Calculated properties

1. quartz (silica) (P3_221), oxygen self-interstitial adjacent to germanium replacing silicon, ground-state configuration in each charge state: hybrid DFT (HSE06) (remark: the supercell may bias an open shell's anisotropy; it may have changed its form; not checked against measurements) Fermi level above EV at which the stable charge state changes between 0 and -1, with +2% biaxial strain in the (001) plane 3.618 eV